Calculated properties

r2SCAN + spin-orbit coupling gives tetragonal Mg10PtBi4 (I4/m) a valence spin splitting of 0.00 meV, a valence spin splitting coefficient α of 0.00 eV Å, a conduction spin splitting of 0.00 meV and a conduction spin splitting coefficient α of 0.00 eV Å.

r2SCAN + spin-orbit coupling predicts that monoclinic Lu2Ti2O7 (P21) has a valence spin splitting of 3 meV, a valence spin splitting coefficient α of 0.05 eV Å and a conduction spin splitting of 1 meV.

r2SCAN + spin-orbit coupling gives monoclinic Y2I2Cl (C2/m) a valence spin splitting of 0.00 meV, a valence spin splitting coefficient α of 0.00 eV Å, a conduction spin splitting of 0.00 meV and a conduction spin splitting coefficient α of 0.00 eV Å.

r2SCAN + spin-orbit coupling gives monoclinic FrAuSiS3 (C2/m) a valence spin splitting of 0.00 meV, a valence spin splitting coefficient α of 0.00 eV Å, a conduction spin splitting of 0.00 meV and a conduction spin splitting coefficient α of 0.00 eV Å.

r2SCAN + spin-orbit coupling gives monoclinic Na2SrThSe4 (P2/m) a valence spin splitting of 0.00 meV, a valence spin splitting coefficient α of 0.00 eV Å, a conduction spin splitting of 0.00 meV and a conduction spin splitting coefficient α of 0.00 eV Å.

r2SCAN + spin-orbit coupling gives rhombohedral K2Ge(IO3)6 (R-3) a valence spin splitting of 0.00 meV, a valence spin splitting coefficient α of 0.00 eV Å, a conduction spin splitting of 0.00 meV and a conduction spin splitting coefficient α of 0.00 eV Å.

r2SCAN + spin-orbit coupling predicts that orthorhombic Na5PS4F2 (Amm2) has a valence spin splitting of 0.00 meV and a conduction spin splitting of 0.00 meV.

r2SCAN + spin-orbit coupling gives monoclinic Ga2TeSe2 (Cc) a valence spin splitting of 38 meV, a conduction spin splitting of 13 meV and a conduction spin splitting coefficient α of 0.69 eV Å.

r2SCAN + spin-orbit coupling predicts that orthorhombic Cs2LiBi (Cmcm) has a valence spin splitting of 0.00 meV, a valence spin splitting coefficient α of 0.00 eV Å, a conduction spin splitting of 0.00 meV and a conduction spin splitting coefficient α of 0.00 eV Å.

r2SCAN + spin-orbit coupling gives triclinic K3BiO4 (P-1) a valence spin splitting of 0.00 meV, a valence spin splitting coefficient α of 0.00 eV Å, a conduction spin splitting of 0.00 meV and a conduction spin splitting coefficient α of 0.00 eV Å.

r2SCAN + spin-orbit coupling predicts that trigonal KRhCdH6 (P312) has a valence spin splitting of 93 meV, a valence spin splitting coefficient α of 0.45 eV Å and a conduction spin splitting of 20 meV.

r2SCAN + spin-orbit coupling gives monoclinic C10H2Ag4O8 (P21/c) a valence spin splitting of 0.00 meV, a valence spin splitting coefficient α of 0.00 eV Å, a conduction spin splitting of 0.00 meV and a conduction spin splitting coefficient α of 0.00 eV Å.

r2SCAN + spin-orbit coupling gives KTlZnF4 (I4mm) a valence spin splitting of 4 meV and a conduction spin splitting of 15 meV.

r2SCAN + spin-orbit coupling gives trigonal BaBiTaO6 (P-31c) a valence spin splitting of 0.00 meV, a valence spin splitting coefficient α of 0.00 eV Å, a conduction spin splitting of 0.00 meV and a conduction spin splitting coefficient α of 0.00 eV Å.

r2SCAN + spin-orbit coupling gives GaO (P41212) a valence spin splitting of 2 meV, a conduction spin splitting of 1 meV and a conduction spin splitting coefficient α of 0.06 eV Å.

r2SCAN + spin-orbit coupling predicts that monoclinic C10H14O3S2 (P21) has a valence spin splitting of 0.00 meV and a conduction spin splitting of 1 meV.

r2SCAN + spin-orbit coupling gives monoclinic HgAs2S4 (C2/m) a valence spin splitting of 0.00 meV, a valence spin splitting coefficient α of 0.00 eV Å, a conduction spin splitting of 0.00 meV and a conduction spin splitting coefficient α of 0.00 eV Å.

r2SCAN + spin-orbit coupling predicts that C13H16Br2Zr (P-1) has a valence spin splitting of 0.00 meV, a valence spin splitting coefficient α of 0.00 eV Å, a conduction spin splitting of 0.00 meV and a conduction spin splitting coefficient α of 0.00 eV Å.

r2SCAN + spin-orbit coupling gives monoclinic TlSnF7 (P21/c) a valence spin splitting of 0.00 meV, a valence spin splitting coefficient α of 0.00 eV Å, a conduction spin splitting of 0.00 meV and a conduction spin splitting coefficient α of 0.00 eV Å.

r2SCAN + spin-orbit coupling predicts that CaSn(AsO4)2 (C2/m) has a valence spin splitting of 0.00 meV, a valence spin splitting coefficient α of 0.00 eV Å, a conduction spin splitting of 0.00 meV and a conduction spin splitting coefficient α of 0.00 eV Å.

r2SCAN + spin-orbit coupling gives monoclinic RbCaCuH4 (P21/m) a valence spin splitting of 0.00 meV, a valence spin splitting coefficient α of 0.00 eV Å, a conduction spin splitting of 0.00 meV and a conduction spin splitting coefficient α of 0.00 eV Å.

r2SCAN + spin-orbit coupling predicts that ZnGaAlO4 (Imma) has a valence spin splitting of 0.00 meV, a valence spin splitting coefficient α of 0.00 eV Å, a conduction spin splitting of 0.00 meV and a conduction spin splitting coefficient α of 0.00 eV Å.

r2SCAN + spin-orbit coupling gives cubic Ca4Mg4Ru3H22 (P-43m) a valence spin splitting of 6 meV and a conduction spin splitting of 0.00 meV.

r2SCAN + spin-orbit coupling gives tetragonal CdTe (I4/m) a valence spin splitting of 0.00 meV, a valence spin splitting coefficient α of 0.00 eV Å, a conduction spin splitting of 0.00 meV and a conduction spin splitting coefficient α of 0.00 eV Å.